Calculated properties

crystal  space group  case  method  remark  ω_max(Γ) [cm⁻¹]
LaZr2Ir2  I4/mmm  at 1 GPa  PBEsol  without LO-TO splitting  233